First-principles data

According to rev-vdW-DF2, ZrTa2C3 [Immm] has a density of states within about 0.2 eV of the Fermi level of 0.291 states/eV per atom.

At the optB86b-vdW level, ZrTaFe2Ir2Ga2 [P-4m2] shows a density of states within about 0.2 eV of the Fermi level of 0.320 states/eV per atom, a spin polarisation near the Fermi level of 70.68 % and a largest spin moment on one atom of 0.555 μB.

At the PBEsol level, ZnNi3 [I4/mmm] (at the lattice parameters of NbNi3) shows a density of states within about 0.2 eV of the Fermi level of 1.271 states/eV per atom, a mean Fermi velocity of 1.998 10⁵ m/s, a spin polarisation near the Fermi level of -60.21 % and a largest spin moment on one atom of 0.498 μB.

According to rVV10, SnVS2Se2 [P-3m1] has a density of states within about 0.2 eV of the Fermi level of 0.323 states/eV per atom, a spin polarisation near the Fermi level of 80.51 %, a largest spin moment on one atom of 1.213 μB, a magnetocrystalline anisotropy per volume (positive for an easy axis) of -0.449 MJ/m³, an orbital moment of the most magnetic element of -0.017 μB and a shear modulus (Hill average) of 20.22 GPa.

At the r2SCAN level, Ti5Ni3 [Im-3m] shows a density of states within about 0.2 eV of the Fermi level of 1.552 states/eV per atom, a shear modulus (Hill average) of 21.00 GPa, a Young's modulus (Hill average) of 60.19 GPa, an elastic constant C11 of 196.8 GPa, an elastic constant C12 of 127.0 GPa and an elastic constant C44 of 14.76 GPa.

At the WC level, MgCd3 [Pmmn] (on the lattice of MgAg3) shows a density of states within about 0.2 eV of the Fermi level of 0.214 states/eV per atom.

According to rev-vdW-DF2, Cu2Se3 [Cmcm] has a density of states within about 0.2 eV of the Fermi level of 0.498 states/eV per atom.

At the LDA level, Ag3SCl2 [Immm] shows a density of states within about 0.2 eV of the Fermi level of 0.375 states/eV per atom.